transition-state theory on RPBE//r2SCAN+rVV10 gives the reaction N-AlMe(OiPr)* + N2H4 → N-Al(OiPr)(NHNH2)* + CH4 (co-reactant's ligand exchange; following N-H* + AlMe2(OiPr) → N-AlMe(OiPr)* + CH4; the grafted Al is bonded to one N and one NH2 of the surface) on AlN(10-10), with one NH2 on each top Al and one H on each top N (0.93 nm² cell) (remark: r2SCAN+rVV10 missed its lab check on barriers; a higher saddle may lie on the way; a lower path may exist) a base-10 logarithm of the per-site rate (s⁻¹, per free site) of barrier crossing from the gas at 1 Torr and 100 °C of -20.6, a base-10 logarithm of the per-site rate (s⁻¹, per free site) of barrier crossing from the gas at 1 Torr and 200 °C of -15.8, a base-10 logarithm of the per-site rate (s⁻¹, per free site) of barrier crossing from the gas at 1 Torr and 300 °C of -12.6 and a base-10 logarithm of the per-site rate (s⁻¹, per free site) of barrier crossing from the gas at 1 Torr and 400 °C of -10.4.